Computed values

ScZnInSn in Pmmm, orthorhombic | r2SCAN meta-GGA | Sc 3d PDOS per atom integrated over occupied states: 2.1 | centre of gravity of the occupied Sc 3d states with respect to the Fermi energy: -2.00 eV | Zn 3d PDOS per atom integrated over occupied states: 10 | centre of gravity of the occupied Zn 3d states with respect to the Fermi energy: -7.68 eV | In 5s PDOS per atom integrated over occupied states: 1.3 | centre of gravity of the occupied In 5s states with respect to the Fermi energy: -5.94 eV
SmSnF7 in P21/c, monoclinic | r2SCAN meta-GGA | electron DOS mass mde: 0.82 m0 | NC (300 K): 1.9e+19 cm⁻³ | spacing of the two lowest CBs: 0.56 eV | hole effective mass mp*: 27 m0 | valence-band density-of-states effective mass: 19 m0 | effective valence band density of states (300 K): 2e+21 cm⁻³
Zr3ZnIn in P21/m, monoclinic | r2SCAN meta-GGA | Zr 4d PDOS per atom integrated over occupied states: 3.2 | centre of gravity of the occupied Zr 4d states with respect to the Fermi energy: -1.47 eV | Zn 3d PDOS per atom integrated over occupied states: 9.9 | centre of gravity of the occupied Zn 3d states with respect to the Fermi energy: -7.35 eV | In 5s PDOS per atom integrated over occupied states: 1.2 | centre of gravity of the occupied In 5s states with respect to the Fermi energy: -6.10 eV
BaIn6 in Cmcm, orthorhombic | r2SCAN meta-GGA | Drude plasma energy ħΩ_p: 3.09 eV | rms Fermi velocity ⟨v_F²⟩^(1/2): 6.96 ×10⁵ m/s | ρ0λ product: 38.0 ×10⁻¹⁶ Ω m² | smallest intraband plasma frequency: 2.53 eV | largest principal plasma frequency: 3.38 eV | figure of merit ρλ along the optimal transport axis: 32.4 ×10⁻¹⁶ Ω m²
CrFeRh2 in I-4m2, tetragonal | r2SCAN meta-GGA | imaginary dielectric function ε2 (interband only) at 0.5 eV: 61 | imaginary dielectric function ε2 (interband only) at 0.75 eV: 60 | imaginary dielectric function ε2 (interband only) at 1 eV: 55 | imaginary dielectric function ε2 (interband only) at 1.25 eV: 43 | imaginary dielectric function ε2 (interband only) at 1.5 eV: 41 | imaginary dielectric function ε2 (interband only) at 2 eV: 36
Y6GaSe3S2 in C2/m, monoclinic | r2SCAN meta-GGA | unscreened Drude plasma energy: 4.13 eV | smallest eigenvalue of the unscreened plasma frequency tensor: 3.61 eV | lowest plasmon energy: 16.78 eV | Q_LSP (−ε′/ε″) at 633 nm: 0.00 | solar absorptance αs (opaque): 55 % | visible light transmission (VLT) through a 10 nm film: 55 %
La2Sc2Si2O in I4/mmm, tetragonal | r2SCAN meta-GGA | Bader volume averaged over La sites: 25.6 Å³ | Bader volume averaged over Sc sites: 11.0 Å³ | Bader volume averaged over Si sites: 32.9 Å³ | Bader volume averaged over O sites: 12.4 Å³
Y4CoAt5 in C2/m | r²SCAN+rVV10 | theoretical SOC-corrected band gap: 0.00 eV
La2Zr2O7 in Fd-3m | r2SCAN meta-GGA | La 5d PDOS per atom integrated over occupied states: 1.1 | VBM-referenced center of mass of the occupied La 5d partial DOS: -2.25 eV | La 4f PDOS per atom integrated over occupied states: 0.2 | VBM-referenced center of mass of the occupied La 4f partial DOS: -1.23 eV | Zr 4d PDOS per atom integrated over occupied states: 1.7 | VBM-referenced center of mass of the occupied Zr 4d partial DOS: -2.63 eV
Ba2Eu2BiSbO in I4mm, tetragonal | r²SCAN+rVV10 | cell volume per atom: 32.0 A^3/atom
KAlF4 in P4/mbm, tetragonal | HSE06 hybrid DFT | theoretical minimum direct energy gap: 9.57 eV | theoretical SOC-corrected band gap: 9.54 eV
Y3Mg3CuAuZn in P-6 | r2SCAN meta-GGA | orbital-resolved DOS at EF for Y 4d (eV⁻¹ per Y atom): 1.48 | orbital-resolved DOS at EF for Cu 3d (eV⁻¹ per Cu atom): 0.073 | orbital-resolved DOS at EF for Au 5d (eV⁻¹ per Au atom): 0.071 | orbital-resolved DOS at EF for Zn 3d (eV⁻¹ per Zn atom): 0.014
Rb4NpSe5 in I4 | r²SCAN+rVV10 | Bader volume averaged over Rb sites: 29.5 Å³ | Bader volume averaged over Np sites: 21.3 Å³ | Bader volume averaged over Se sites: 43.6 Å³
Pt9Si2Sb in P4/mmm, tetragonal | r2SCAN meta-GGA | orbital-resolved DOS at EF for Pt 5d (eV⁻¹ per Pt atom): 0.50 | orbital-resolved DOS at EF for Si 3p (eV⁻¹ per Si atom): 0.26 | orbital-resolved DOS at EF for Sb 5s (eV⁻¹ per Sb atom): 0.080 | orbital-resolved DOS at EF for Sb 5p (eV⁻¹ per Sb atom): 0.56
La3CuAg2 in P4/mmm, tetragonal | r2SCAN meta-GGA | unscreened Drude plasma energy: 4.59 eV | smallest eigenvalue of the unscreened plasma frequency tensor: 3.91 eV | lowest plasmon energy: 10.75 eV | Q_LSP (−ε′/ε″) at 633 nm: 0.25 | solar absorptance αs (opaque): 41 % | visible light transmission (VLT) through a 10 nm film: 33 %
PbBiS2F in P4/nmm | r²SCAN+rVV10 | Bader volume averaged over Pb sites: 21.0 Å³ | Bader volume averaged over Bi sites: 23.0 Å³ | Bader volume averaged over S sites: 27.8 Å³ | Bader volume averaged over F sites: 12.7 Å³
Ba2IrNSe in P4/mmm, tetragonal | r²SCAN+rVV10 | CIE 1976 lightness: 69 | CIELAB a*: -2 | b*: 19 | chroma in the CIE L*a*b* colour space: 19
Li4NiWO6 in C2, monoclinic | r²SCAN+U | ⟨q_Bader⟩(Li): 0.90 e | ⟨q_Bader⟩(Ni): 1.29 e | ⟨q_Bader⟩(W): 3.18 e | ⟨q_Bader⟩(O): -1.35 e
MgTiMo(PO4)3 in R3c, rhombohedral | r²SCAN+U | effective valence band density of states (300 K): 4.7e+20 cm⁻³ | splitting between the top valence band and the next same-spin band: 0.00 eV | depth of the opposite-spin valence-band top below the VBM: 1.89 eV
Zr9Mo4Si in P63/mmc, hexagonal | r2SCAN meta-GGA | real relative permittivity (n² − k²) at 633 nm: -0.27 | ε″(633 nm): 30
Ho2Mo2C3 in C2/m | r2SCAN meta-GGA | ⟨q_Bader⟩(Ho): 1.64 e | ⟨q_Bader⟩(Mo): 0.89 e | ⟨q_Bader⟩(C): -1.68 e
KU2Se6 in Immm, orthorhombic | r²SCAN+rVV10 | imaginary dielectric function ε2 (interband only) at 3 eV: 5.7 | imaginary dielectric function ε2 (interband only) at 5 eV: 3.3
Li4IrO5 in P-1, triclinic | HSE06 hybrid DFT | theoretical minimum direct energy gap: 2.18 eV
BaTa4O6 in P4/mmm | r2SCAN meta-GGA | Ba 5p PDOS per atom integrated over occupied states: 5.9 | centre of gravity of the occupied Ba 5p states with respect to the Fermi energy: -13.92 eV | Ta 5d PDOS per atom integrated over occupied states: 3.3 | centre of gravity of the occupied Ta 5d states with respect to the Fermi energy: -3.98 eV | O 2p PDOS per atom integrated over occupied states: 4.9 | centre of gravity of the occupied O 2p states with respect to the Fermi energy: -6.40 eV
CsLiCe2S4 in Cmcm | r²SCAN+rVV10 | E above hull: 0.0 meV atom⁻¹ | cohesive energy per atom: 5.04 eV/atom | mass density: 4.21 g/cm^3
FeCo7 in Fmmm, orthorhombic | r2SCAN meta-GGA | compression modulus: 207 GPa
RbHClF in Ima2 | r2SCAN meta-GGA | E above hull: 11 meV atom⁻¹ | cohesive energy per atom: 3.26 eV/atom | mass density: 2.69 g/cm^3
MnFeB in Pnma, orthorhombic | r2SCAN meta-GGA | density of states at the Fermi level: 0.37 per eV per atom
Ca13Mg2 in P-1 | r2SCAN meta-GGA | interstitial electron count per f.u.: 0.79
InIrSe3 in P3, trigonal, 193Ir Mössbauer resonance | r2SCAN meta-GGA | site-averaged isomer shift δIS (rel. to Ir metal): -1.04 mm/s
AgAu6Ge in P4/mmm, tetragonal | r2SCAN meta-GGA | imaginary dielectric function ε2 (interband only) at 3 eV: 10 | imaginary dielectric function ε2 (interband only) at 5 eV: 5.7
Rb3Sr2UO6 in C2/m | r²SCAN+U | uranium site moment: 0.91 Bohr magnetons